Q: What does DFT-PBE give for AsIMg2 (P3m1, No. 156) (biaxially strained by -2.25% in the (10-10) plane)?
A: The energy relative to the unstrained cell is 7.949 meV/atom and the mean in-plane stress, positive in tension is -2.136 GPa.

Q: What does revPBE give for N4Nb3Ta (Imm2, No. 44)?
A: The volume is 11.1 Å³/atom.